First-principles data

Calculations on tetragonal InAgSiSe$_{4}$ in I$\bar{4}$, #82 with r2SCAN+rVV10 yield a vibrational contribution to the free energy at 50 K of 29 meV atom⁻¹, a vibrational contribution to the free energy at 100 K of 24 meV atom⁻¹, a vibrational contribution to the free energy at 200 K of 0.0 meV atom⁻¹, a vibrational contribution to the free energy at 298 K of -34 meV atom⁻¹, a vibrational contribution to the free energy at 600 K of -182 meV atom⁻¹ and a vibrational contribution to the free energy at 1000 K of -436 meV atom⁻¹.
With r2SCAN, we obtain for orthorhombic NaClO4 in Cmcm a vibrational contribution to the free energy at 50 K of 84 meV atom⁻¹, a vibrational contribution to the free energy at 100 K of 81 meV atom⁻¹, a vibrational contribution to the free energy at 200 K of 68 meV atom⁻¹, a vibrational contribution to the free energy at 298 K of 48 meV atom⁻¹, a vibrational contribution to the free energy at 600 K of -47 meV atom⁻¹ and a vibrational contribution to the free energy at 1000 K of -223 meV atom⁻¹.
With r2SCAN, we obtain for PbMgO3 in R3c a vibrational contribution to the free energy at 50 K of 63 meV atom⁻¹, a vibrational contribution to the free energy at 100 K of 61 meV atom⁻¹, a vibrational contribution to the free energy at 200 K of 53 meV atom⁻¹, a vibrational contribution to the free energy at 298 K of 36 meV atom⁻¹, a vibrational contribution to the free energy at 600 K of -50 meV atom⁻¹ and a vibrational contribution to the free energy at 1000 K of -221 meV atom⁻¹.
Calculations on trigonal IrInBiO$_{6}$ in P$\bar{3}$1c, #163 with r2SCAN yield a vibrational contribution to the free energy at 50 K of 59 meV atom⁻¹, a vibrational contribution to the free energy at 100 K of 56 meV atom⁻¹, a vibrational contribution to the free energy at 200 K of 44 meV atom⁻¹, a vibrational contribution to the free energy at 298 K of 24 meV atom⁻¹, a vibrational contribution to the free energy at 600 K of -75 meV atom⁻¹ and a vibrational contribution to the free energy at 1000 K of -263 meV atom⁻¹.